Computed values

Calculations on NaErP2S6 (P-1) with r²SCAN (remark: 4f moments left out) yield a net magnetization of 0.0 μ_B/atom.
Calculations on Na2Zn2C12O12·2H2O (P21/c) with r²SCAN yield a net magnetization of 0.0 μ_B/atom.